Compound; Symmetry; Case; Theory; Theoretical band gap E_g [eV]; experiment
Ba2LaO6Ta; R-3; -2.4% (10-10) biaxial strain; r²SCAN; 4.10; -
PRu2SiSr; I4mm; -; MS1; 0.00; -
Zr4As3PTe2Se2; P1; -; r²SCAN; 0.00; -
WPt2; Immm; at 8 GPa; HSE06; 0.00; -
In3GaSe4; R3m; -; MS-PBEl; 0.66; -
wurtzite zinc oxide; P6_3mc; -; HSE12s; 2.99; band gap 3.4 eV (298 K)
OSbTe; I4/mmm; -; HSE06; 0.00; -
VNi6Bi; P4/mmm; -3% biaxial strain in the (001) plane; HISS; 0.00; -
KZrF5; Immm; -; DD-r²SCANH; 12.84; -
Mg2SeTe; P4/mmm; -; HSE06; 1.41; -
LiTlZrF6; P312; on the lattice of LiTlTiF6; HSE06; 6.61; -
Mo3N; R-3c; -; HISS; 0.00; -
BaCoRhGe2; I-4m2; -; vdW-DF3-opt1; 0.00; -
BaGaGeZn2; I4mm; -; HSE06; 0.00; -
AsBiLa3Sb; C2/c; P = 0.5 GPa; HSE06; 0.00; -
CaGe; Cmcm; -; r²SCAN-L; 0.00; -